Calculated properties

Within HSE06, C16H30N2O4 (C2) is found to have a theoretical energy band gap of 6.64 eV.
CdCl6NiRb (C2) was studied in r2SCAN+U+rVV10, where its EFG Vzz (Rb) equals -3.33 ×10²¹ V/m², its asymmetry parameter of the electric field gradient at Rb equals 0.01, its Rb quadrupolar coupling magnitude equals 10.8 MHz, its max. NQR freq. (Rb) equals 5.38 MHz, its EFG Vzz (Cd) equals -5.00 ×10²¹ V/m² and its asymmetry parameter of the electric field gradient at Cd equals 0.92.
Within r²SCAN, Ag4Sc5Zr (P4/mmm) is found to have an occupation n_3d per Sc atom of 1.8, a normalized first moment of the occupied Sc 3d projected density of states about EF of -1.52 eV, an occupation n_4d per Zr atom of 3.3, a normalized first moment of the occupied Zr 4d projected density of states about EF of -0.97 eV, an occupation n_4d per Ag atom of 9.7 and a normalized first moment of the occupied Ag 4d projected density of states about EF of -5.37 eV.
GeMn5Pd6 (C2/m) was studied in r²SCAN, where its closest Pd–Ge contact distance equals 2.66 angstrom and its closest Mn–Pd contact distance equals 2.68 angstrom.
BBaIr2P (I4mm) was studied in r²SCAN, where its mean imaginary dielectric constant ε₂ due to interband transitions at wavelengths of 800 to 2500 nm equals 16.
B2CrW3 (Fmm2) was studied in r²SCAN, where its cell volume per atom equals 11.7 Å3/atom.
Ca2Zn2Al3 (C2/m) was studied in r²SCAN, where its elastic stiffness constant C44 equals 44.8 GPa, its elastic stiffness constant C55 equals 34.7 GPa, its elastic stiffness constant C66 equals 40.4 GPa, its elastic stiffness constant C15 equals 2.8 GPa, its elastic stiffness constant C25 equals -6.7 GPa and its elastic stiffness constant C35 equals -6.1 GPa.
CeSnTe4Tl2 (P2/m) was studied in r2SCAN+rVV10, where its magnetization M equals 0.00 Bohr magnetons per atom.
Within r²SCAN, KNiS4U (P21/m) is found to have an EFG Vzz (K) of 1.11 ×10²¹ V/m², an asymmetry parameter of the electric field gradient at K of 0.36, a K quadrupolar coupling magnitude of 1.61 MHz, a max. NQR freq. (K) of 0.825 MHz, an EFG Vzz (Ni) of 6.30 ×10²¹ V/m² and an asymmetry parameter of the electric field gradient at Ni of 0.41.
PRhSc (Pnma) was studied in r²SCAN, where its CIE L* equals 73, its redness (a*) equals 3, its CIE 1976 b* coordinate equals -2 and its CIELAB chroma C* equals 4.
Within r²SCAN, Cu6NiRh (Amm2) is found to have an imaginary part of the dielectric constant due to interband transitions at 3 eV of 10 and an imaginary part of the dielectric constant due to interband transitions at 5 eV of 4.9.
Au2GaNiO6 (C2/c) was studied in r2SCAN+U, where its elastic stiffness constant C44 equals 38.5 GPa, its elastic stiffness constant C55 equals 72.0 GPa, its elastic stiffness constant C66 equals 105 GPa, its elastic stiffness constant C15 equals 85.5 GPa, its elastic stiffness constant C25 equals 13.4 GPa and its elastic stiffness constant C35 equals 10.2 GPa.